Computed values

[B2GP-PLYP-D3(BJ)//ωB97X-D3(BJ)] gas-phase dissociation AlHMe → AlH + CH3 (remark: not checked against measurements): energy required to break the bond at T = 0 K = 1.94 eV